transition-state theory on HSE06-D3(BJ)//r2SCAN+rVV10 with a CCSD(T) cluster correction gives the etch step (*O)3SiH + HF(g) + H2O(g) → (*O)2SiHF + *OH + H2O(g) (HF breaking the Si-O back bond, with H2O as the proton's relay) on low-cristobalite SiO2(101) with 4.9 Si-H per square nanometre (lateral cell size: 1.63 nm²) (remark: r2SCAN+rVV10 missed its lab check on barriers) a log10 of the rate constant of crossing the barrier in s⁻¹ (from the adsorbed state, 25 °C) of -6.2, a log10 of the rate constant of crossing the barrier in s⁻¹ (from the adsorbed state, 250 °C) of 0.9 and a log10 of the rate constant of crossing the barrier in s⁻¹ (from the adsorbed state, 600 °C) of 4.6.
transition-state theory on r2SCAN+rVV10 gives the etch step (*N)SiF3 + HF(g) + H2O(g) → *NH + H2O(g) + SiF4(g) (HF breaking the last Si-N back bond, with H2O as the proton's relay; once the site has reacted with 2 HF; the site also has a dative bond to *NH2) on (10-10)-oriented β-Si3N4 covered by NH2 and NH species at respective areal densities of 4.5 and 4.5 per nm² (lateral cell size: 1.32 nm²) (remark: this method missed its lab check on barriers) a log10 of the rate constant of crossing the barrier in s⁻¹ (from the adsorbed state, 25 °C) of -4.8, a log10 of the rate constant of crossing the barrier in s⁻¹ (from the adsorbed state, 250 °C) of 2.6 and a log10 of the rate constant of crossing the barrier in s⁻¹ (from the adsorbed state, 600 °C) of 6.4.